Computed values

* Y-Mn-Ga compound Y2MnGa3 (space group P63/mmc), (10-10) surface, 9.5 Å thick film: PBEsol net magnetization 0.5 μB/atom
* copper mercury fluoride CuHgF5 (space group P-1): HSE06 (remark: doubtful) computed max. energy gap near E_F 2.198 eV